quaternary Heusler MnCoNiSn; r²SCAN; 5s-projected electron count per Sn site in the occupied bands 1.4; mean energy of the filled tin 5s states measured from the Fermi level -9.07 eV; 5p-projected electron count per Sn site in the occupied bands 3.4; mean energy of the filled tin 5p states measured from the Fermi level -4.48 eV
LaV3O9 (space group C2221); r²SCAN; conduction-band effective mass 5.30 m_0